Calculated properties

crystal	system	functional	remark	result
180° domain wall on (010) in polar orthorhombic (Pca21) Hf<sub>0.5</sub>Zr<sub>0.5</sub>O<sub>2</sub>	with the tetragonal pattern reversed and the polar layers in register, which is locally Pbca, cations ordered in planes that alternate along b	DFT-PBEsol	not checked against measurements; a lower form on the path isn't counted	wall energy -23.8 mJ/m²; barrier for the whole wall to move one step (with oxygen staying in its cation tetrahedron) 578.3 mJ/m²
180° domain wall on (010) in polar orthorhombic (Pca21) ZrO<sub>2</sub>	tetragonal mode not reversed, polar layers shifted ½ cell, strain ⊥ P: 0% along a, -1.5% along b	DFT-r2SCAN	not checked against measurements	wall energy 293.8 mJ/m²; barrier for the whole wall to move one step (with oxygen staying in its cation tetrahedron) 58.2 mJ/m²; change in polarization across the wall (with oxygen staying in its cation tetrahedron) 109.1 μC/cm²